Cu4SnSiO8 (I-4) by LDA+U => net magnetic moment μ 0.29 Bohr magnetons per atom